PET-MAD-S 1.6 (machine-learned potential) gives ordered In0.8Ga0.2P0.4Sb0.6 in Cm, #8 a formation energy of -0.24 eV/atom. r²SCAN gives the (100) facet of Ba2CdAs2 in Cmc21, #36 (6.8 Å thick film) an electron affinity of 2.50 eV.